crystal & system & functional & remark & Al 2p3/2 BE (vs. E_vac of the adsorbate-free surface, one-point calibration to experiment) [eV] \\
\hline
hydroxyl-terminated hexagonal La2O3(0001) with a surface OH density of 10.0 nm⁻² & Al atom (in C2H5Al; bonded to C, and to 3 O of the surface) of the adsorbed product of the step O-H* + O-AlEt2* → (O)2AlEt* + C2H6 (earlier: AlEt3 monomer binds at O-H and loses Et as C2H6), surface coverage 0.83 nm⁻² & HSE06 ΔSCF on r2SCAN+rVV10 geometries & its lab check passed, but had no case like this; one of several forms of this termination; the surface is metastable, as it has a lower form; its calibration, in a metal, may not carry over; the product may have lower forms; a little less sure, as it converged slowly & 76.05 \\